Calculated properties

r2SCAN+SOC predicts that the (100) facet of HfAu5 [No. 12] (17.6 Å film) has a work function φ of 4.97 eV.